DFT results

Compound & Space group & Case & Method & Remark & Result \\
\hline
Cs2SrCdAs2 & P-4m2 & P substituting for As, 1 in 16 & PBEsol+D3(BJ) & doubtful: it includes the strain energy of another functional's geometry & substitution energy E$_{sub}$ 0.25 eV \\
A15 Nb$_3$Pt & - & substitutional Cu on the Pt site, 1 in 8 & PET-OMat-S (machine-learned potential) & - & substitution energy E$_{sub}$ 2.18 eV \\
Sr$_2$Ag$_2$ZrS$_5$ & C2/m, No. 12 & - & SevenNet-0+D3(BJ) (machine-learned potential) & - & isotropic shear modulus μ (Hill approximation) 23.66 GPa; Young's modulus (Voigt–Reuss–Hill average) 63.24 GPa; isotropic Poisson ratio (VRH) 0.337; polycrystalline longitudinal elastic wave velocity v$_l$ 4.435 km s⁻¹; transverse sound velocity v$_t$ of the polycrystalline aggregate 2.201 km s⁻¹; Debye temperature (elastic) 263.1 K \\
Rh2Pt5 & C2/m & (001) surface, 18.2 Å film & PBEsol & - & E$_{surf}$ 2.46 J/m^2 \\
Ca$_2$CoNiN$_2$ & Pmmm, No. 47 & substitutional Ir on the Co site, 1 in 4 & r2SCAN & doubtful: the cells may be in different spin or electronic states, so their differences needn't come from the stated change & lattice parameter a 3.609 angstrom; unit-cell parameter b 3.513 angstrom; c 7.069 angstrom; mean dopant-site bond length (CN = 2) 1.881 angstrom; atomic volume change ΔΩ/Ω$_0$ 2.860 % \\
Hf$_2$Zr$_2$S$_7$Se & P3m1, No. 156 & neutral S vacancy (site 6 of 7), 48-atom cell & LDA & doubtful: the moment doesn't fit the electron count, so bands are partly filled on this k-mesh & net magnetic moment of the simulation cell (spin only) 1.658 μB; largest local magnetic moment (spin contribution) 0.382 μB \\
VNiGe (010) surface & P2$_1$/m, No. 11 & 4.0 Å film & r2SCAN+rVV10 & - & density of states N(E) averaged over approximately E$_F$ ± 0.2 eV 0.765 states/eV per atom \\
double perovskite Ba$_2$EuSbO$_6$ & - & substitutional La on the Ba site, 1 in 8 & PBEsol & - & density of states N(E) averaged over approximately E$_F$ ± 0.4 eV 0.720 states/eV per atom; spin polarization near the Fermi level 100 %; net magnetic moment of the simulation cell (spin only) 25 μB; largest local magnetic moment (spin contribution) 6.117 μB \\
CsRbLa$_2$O$_4$ (11$\bar{2}$0) surface & P$\bar{6}$m2, No. 187 & 5.6 Å film & HSEsol & - & electron affinity 0.77 eV \\
Na$_3$MoCl$_6$ (sodium hexachloromolybdate(III)) & P$\bar{3}$1c, No. 163 & neutral Cl vacancy, 40-atom cell & HSE06 & - & computed largest eigenvalue gap in the neighborhood of the Fermi level 2.178 eV; computed HOMO-LUMO gap 2.178 eV; net magnetic moment of the simulation cell (spin only) 13 μB; largest local magnetic moment (spin contribution) 2.865 μB \\
Fe$_2$Se$_2$S & C2, No. 5 & - & v2-sregTM & - & computed VBM–CBM gap 0.00 eV \\
Mg$_7$In$_2$ (11$\bar{2}$0) surface & P$\bar{3}$1m, No. 162 & 8.3 Å film & HSE06 & - & computed VBM–CBM gap 0.00 eV \\
AlB$_3$N$_4$ (11$\bar{2}$0) surface & R3m, No. 160 & 6.7 Å film & HSE12 & - & computed VBM–CBM gap 3.68 eV \\
Rb$_2$KTcO$_4$ (100) surface & I$\bar{4}$, No. 82 & 12.7 Å film & r2SCAN & - & average distance from each atom to its closest neighbor 2.163 angstrom; vertical distance between the film's topmost and bottommost nuclei 11.45 angstrom; minimum distance between any two atoms 1.777 angstrom \\
TiSi2O6 & Cc & - & rigid-ion Morse (force field) & doubtful: it relaxed to a cell whose proportions differ from the given one's by over 8% & ΔH$_{mix}$ relative to SiO$_2$ (C2/c) and TiO$_2$ (C2/c) 25.83 meV per atom \\
Mg$_2$Ge (magnesium germanide) & P$\bar{6}$2m, No. 189 & - & LDA & - & volume per atom 19.7 Å³/atom \\
MgSc$_4$Zr & P4/mmm, No. 123 & substitutional Nb on the Sc site (next to 8 Sc and 4 Zr), 1 in 16 & r2SCAN & - & density of states N(E) averaged over approximately E$_F$ ± 0.4 eV 1.302 states/eV per atom \\
Y$_6$GaTe$_5$ & C2/m, No. 12 & - & r2SCAN+D3(BJ)-ATM & - & volume per atom 28.7 Å³/atom \\
LaNiCu2 & R3m & neutral Cu vacancy (6-fold site), 32-atom cell, from the pure elements & PBEsol & - & formation energy E$_f$ 1.45 eV \\
L12 FePt$_3$ & Pm$\bar{3}$m, No. 221 & substitutional Si on the Fe site, 1 in 8 & PBEsol+DMFT & not the ground state & largest screened d-shell local moment in the paramagnetic phase 2.886 μB; largest equal-time local magnetic moment of any d shell 3.029 μB \\
Bi$_2$InSbTe$_6$ & - & (010)-oriented film, about 10 Å thick (on the ordered crystal's own axes), with Sc for the outermost Sb & PBEsol & - & average distance from each atom to its closest neighbor 2.981 angstrom; vertical distance between the top and bottom atoms 6.362 angstrom; nearest-neighbor distance between a substituted site and the rest of the film 2.806 angstrom \\
ZrCd (110) surface & P4/nmm, No. 129 & 6.5 Å film & HSE06 & doubtful: it includes the strain energy of another functional's geometry & E$_{surf}$ 1.46 J/m^2 \\
FePtCu$_2$ (100) surface & I$\bar{4}$m2, No. 119 & 3.7 Å film & r2SCAN+rVV10 & doubtful: it includes the strain energy of another functional's geometry & E$_{surf}$ 2.22 J/m^2 \\
YScTaNbO8 & P2 & - & PBEsol & - & reciprocal of the direction-averaged inverse hole effective mass 1.927 m_0; maximum zone-centre phonon frequency ω$_{max}$ of the modelled cell 806.6 cm⁻¹; ΔH$_{mix}$ relative to Sc$_2$TaNbO$_8$ (P2) and Y$_2$TaNbO$_8$ (P2) 22.61 meV per atom \\
Y6Ge2SbSe3 & P-1 & - & r2SCAN+D3(BJ) & - & density of states N(E) averaged over approximately E$_F$ ± 0.4 eV 0.198 states/eV per atom \\
LaCuO$_3$ (010) surface & Pbcm, No. 57 & 12.6 Å film & r2SCAN+D3(BJ) & - & electron affinity 3.99 eV \\
HfNb$_4$N$_5$ (100) surface & I4/m, No. 87 & 3.5 Å film & HISS & - & density of states N(E) averaged over approximately E$_F$ ± 0.2 eV 0.233 states/eV per atom \\
Y$_2$NiGe (010) surface & P2$_1$/m, No. 11 & 6.1 Å film & PET-OMat-S (machine-learned potential) & - & E$_{surf}$ 1.22 J/m^2 \\
Ti$_2$Si (100) surface & I4/mcm, No. 140 & 12.2 Å film & HSE06 & - & work function Φ 2.79 eV \\
Y$_6$InTe$_5$ & C2/m, No. 12 & neutral Y vacancy (site 1 of 2), 36-atom cell & LDA & - & density of states N(E) averaged over approximately E$_F$ ± 0.4 eV 0.393 states/eV per atom \\
Sn$_5$HgSe$_6$ & C2/m, No. 12 & neutral Sn vacancy (site 3 of 3), 36-atom cell & r2SCAN+SOC & - & density of states N(E) averaged over approximately E$_F$ ± 0.4 eV 0.297 states/eV per atom \\
Au$_3$InBi$_2$ & C2/m, No. 12 & substitutional Mg on the In site, 1 in 6 & HISS & doubtful & density of states N(E) averaged over approximately E$_F$ ± 0.4 eV 0.281 states/eV per atom \\